DFT results

Ag2NpI6 (R3) | r2SCAN+rVV10 | electron density of states mass 8.2 m_e | effective density of conduction states at 300 K 5.9e+20 per cm³ | distance to the next conduction band of its spin 0.00 eV | hole mass 3.0 m_e | hole density of states mass 6.4 m_e | effective density of valence states at 300 K 4.1e+20 per cm³
Rb2FeSnBr6 (Immm) | r2SCAN+U+rVV10 | electron density of states mass 1.6 m_e | effective density of conduction states at 300 K 5.2e+19 per cm³ | distance to the next conduction band of its spin 0.12 eV | hole mass 0.95 m_e | hole density of states mass 1.9 m_e | effective density of valence states at 300 K 6.4e+19 per cm³
Cs3(SeO4)F (I4/mcm) | DFT-r2SCAN | electron density of states mass 0.55 m_e | effective density of conduction states at 300 K 1e+19 per cm³ | distance to the next conduction band 0.65 eV | hole mass 7.8 m_e | hole density of states mass 17 m_e | effective density of valence states at 300 K 1.8e+21 per cm³
CoScO3 perovskite | r2SCAN+U | electron density of states mass 4.5 m_e | effective density of conduction states at 300 K 2.4e+20 per cm³ | distance to the next conduction band 0.00 eV | hole mass 4.2 m_e | hole density of states mass 7.6 m_e | effective density of valence states at 300 K 5.3e+20 per cm³
elpasolite Cs2NaInF6 | DFT-r2SCAN | electron density of states mass 0.57 m_e | effective density of conduction states at 300 K 1.1e+19 per cm³ | distance to the next conduction band 2.76 eV | hole mass 8.9 m_e | hole density of states mass 35 m_e | effective density of valence states at 300 K 5.3e+21 per cm³
C8H13ClN4O3 (C2) | r2SCAN+rVV10 | electron density of states mass 14 m_e | effective density of conduction states at 300 K 1.3e+21 per cm³ | distance to the next conduction band 0.00 eV | hole mass 30 m_e | hole density of states mass 17 m_e | effective density of valence states at 300 K 1.8e+21 per cm³
Bi4CoS7 (C2/m) | DFT-r2SCAN | electron density of states mass 7.0 m_e | effective density of conduction states at 300 K 4.7e+20 per cm³ | distance to the next conduction band of its spin 0.23 eV | hole mass 0.96 m_e | hole density of states mass 1.5 m_e | effective density of valence states at 300 K 4.5e+19 per cm³
LiAlF4 (lithium tetrafluoroaluminate) (C2/c) | DFT-r2SCAN | electron density of states mass 0.66 m_e | effective density of conduction states at 300 K 1.4e+19 per cm³ | distance to the next conduction band 3.75 eV | hole mass 6.1 m_e | hole density of states mass 8.1 m_e | effective density of valence states at 300 K 5.7e+20 per cm³
AgUBr6 (C2) | r2SCAN+rVV10 | electron density of states mass 8.9 m_e | effective density of conduction states at 300 K 6.6e+20 per cm³ | distance to the next conduction band of its spin 0.00 eV | hole mass 9.8 m_e | hole density of states mass 14 m_e | effective density of valence states at 300 K 1.3e+21 per cm³
ζ-vanadium(V) oxide | DFT-r2SCAN | electron density of states mass 4.2 m_e | effective density of conduction states at 300 K 2.1e+20 per cm³ | distance to the next conduction band 0.27 eV | hole mass 6.9 m_e | hole density of states mass 9.7 m_e | effective density of valence states at 300 K 7.5e+20 per cm³
YInTe2 (P2/m) | r2SCAN+rVV10 | electron density of states mass 1.2 m_e | effective density of conduction states at 300 K 3.2e+19 per cm³ | distance to the next conduction band 0.00 eV | hole mass 0.39 m_e | hole density of states mass 0.53 m_e | effective density of valence states at 300 K 9.6e+18 per cm³
Cr3B7O13Br (F-43c) | r2SCAN+U | electron density of states mass 21 m_e | effective density of conduction states at 300 K 2.4e+21 per cm³ | distance to the next conduction band of its spin 0.00 eV | hole mass 14 m_e | hole density of states mass 11 m_e | effective density of valence states at 300 K 8.8e+20 per cm³
C14H18BrF2NO3 (P21) | r2SCAN+rVV10 | electron density of states mass 6.8 m_e | effective density of conduction states at 300 K 4.5e+20 per cm³ | distance to the next conduction band 0.00 eV | hole mass 10 m_e | hole density of states mass 13 m_e | effective density of valence states at 300 K 1.2e+21 per cm³
Mn3GeCl8 (R-3m) | r2SCAN+U+rVV10 | electron density of states mass 6.5 m_e | effective density of conduction states at 300 K 4.2e+20 per cm³ | distance to the next conduction band of its spin 0.00 eV | hole mass 3.9 m_e | hole density of states mass 8.9 m_e | effective density of valence states at 300 K 6.7e+20 per cm³
Cd3TeS2 (Fdd2) | r2SCAN+rVV10 | electron density of states mass 0.13 m_e | effective density of conduction states at 300 K 1.1e+18 per cm³ | distance to the next conduction band 1.59 eV | hole mass 0.87 m_e | hole density of states mass 0.96 m_e | effective density of valence states at 300 K 2.4e+19 per cm³
HfZrPd2Sn2 (Pm) | DFT-r2SCAN | electron density of states mass 1.5 m_e | effective density of conduction states at 300 K 4.6e+19 per cm³ | distance to the next conduction band 0.00 eV | hole mass 0.71 m_e | hole density of states mass 2.4 m_e | effective density of valence states at 300 K 9.4e+19 per cm³
SrCeV2O8 (I-4m2) | DFT-r2SCAN | electron density of states mass 39 m_e | effective density of conduction states at 300 K 6.1e+21 per cm³ | distance to the next conduction band 0.00 eV | hole mass 3.9 m_e | hole density of states mass 7.2 m_e | effective density of valence states at 300 K 4.8e+20 per cm³
PbSnV2O8 (C2/m) | DFT-r2SCAN | electron density of states mass 7.7 m_e | effective density of conduction states at 300 K 5.3e+20 per cm³ | distance to the next conduction band 0.25 eV | hole mass 1.8 m_e | hole density of states mass 8.0 m_e | effective density of valence states at 300 K 5.7e+20 per cm³
Sr3Mn2ZrO9 (P-3m1) | r2SCAN+U | electron density of states mass 5.1 m_e | effective density of conduction states at 300 K 2.9e+20 per cm³ | distance to the next conduction band of its spin 0.00 eV | hole mass 2.1 m_e | hole density of states mass 3.4 m_e | effective density of valence states at 300 K 1.6e+20 per cm³
K2Sc2HfS6 (C2/m) | DFT-r2SCAN | electron density of states mass 2.0 m_e | effective density of conduction states at 300 K 6.9e+19 per cm³ | distance to the next conduction band 0.25 eV | hole mass 0.70 m_e | hole density of states mass 2.0 m_e | effective density of valence states at 300 K 7.2e+19 per cm³
NH4RbBr2 (I41/amd) | DFT-r2SCAN | electron density of states mass 0.39 m_e | effective density of conduction states at 300 K 6.2e+18 per cm³ | distance to the next conduction band 1.70 eV | hole mass 3.6 m_e | hole density of states mass 7.1 m_e | effective density of valence states at 300 K 4.7e+20 per cm³
Rb2NaZn2H5C4O14 (P21/c) | r2SCAN+rVV10 | electron density of states mass 0.65 m_e | effective density of conduction states at 300 K 1.3e+19 per cm³ | distance to the next conduction band 0.56 eV | hole mass 13 m_e | hole density of states mass 12 m_e | effective density of valence states at 300 K 1.1e+21 per cm³
ZnSnTeO6 (P-31c) | DFT-r2SCAN | electron density of states mass 0.26 m_e | effective density of conduction states at 300 K 3.3e+18 per cm³ | distance to the next conduction band 1.99 eV | hole mass 4.5 m_e | hole density of states mass 13 m_e | effective density of valence states at 300 K 1.2e+21 per cm³
Na2UO4 (Pbam) | DFT-r2SCAN | electron density of states mass 18 m_e | effective density of conduction states at 300 K 1.9e+21 per cm³ | distance to the next conduction band 0.00 eV | hole mass 3.6 m_e | hole density of states mass 3.7 m_e | effective density of valence states at 300 K 1.8e+20 per cm³
C14H8CuN4S2 (C2/c) | r2SCAN+rVV10 | electron density of states mass 15 m_e | effective density of conduction states at 300 K 1.4e+21 per cm³ | distance to the next conduction band of its spin 0.00 eV | distance to the conduction bottom of the other spin 0.70 eV | hole mass 13 m_e | hole density of states mass 6.3 m_e
SrGa2O(BO3)2 (R32) | DFT-r2SCAN | electron density of states mass 0.55 m_e | effective density of conduction states at 300 K 1e+19 per cm³ | distance to the next conduction band 2.44 eV | hole mass 25 m_e | hole density of states mass 26 m_e | effective density of valence states at 300 K 3.4e+21 per cm³
CsPmIn2Br6 (R3) | r2SCAN+rVV10 | electron density of states mass 4.6 m_e | effective density of conduction states at 300 K 2.5e+20 per cm³ | distance to the next conduction band 0.05 eV | hole mass 2.5 m_e | hole density of states mass 2.1 m_e | effective density of valence states at 300 K 7.8e+19 per cm³
TiMnRuSb (F-43m) | DFT-r2SCAN | electron density of states mass 1.3 m_e | effective density of conduction states at 300 K 3.5e+19 per cm³ | distance to the next conduction band 0.30 eV | hole mass 0.45 m_e | hole density of states mass 0.91 m_e | effective density of valence states at 300 K 2.2e+19 per cm³
MgIrTlH6 (P312) | DFT-r2SCAN | electron density of states mass 0.78 m_e | effective density of conduction states at 300 K 1.7e+19 per cm³ | distance to the next conduction band 2.49 eV | hole mass 0.62 m_e | hole density of states mass 0.88 m_e | effective density of valence states at 300 K 2.1e+19 per cm³
Nb2RhIrSn2 (Pm) | DFT-r2SCAN | electron density of states mass 0.63 m_e | effective density of conduction states at 300 K 1.3e+19 per cm³ | distance to the next conduction band 0.00 eV | hole mass 0.57 m_e | hole density of states mass 0.91 m_e | effective density of valence states at 300 K 2.2e+19 per cm³
Cs2ZnHfS4 (Fddd) | r2SCAN+rVV10 | electron density of states mass 1.8 m_e | effective density of conduction states at 300 K 6e+19 per cm³ | distance to the next conduction band 0.00 eV | hole mass 2.3 m_e | hole density of states mass 3.7 m_e | effective density of valence states at 300 K 1.8e+20 per cm³
AgBiOTe (P4/nmm) | DFT-r2SCAN | electron density of states mass 0.38 m_e | effective density of conduction states at 300 K 5.9e+18 per cm³ | distance to the next conduction band 0.17 eV | hole mass 0.43 m_e | hole density of states mass 1.9 m_e | effective density of valence states at 300 K 6.6e+19 per cm³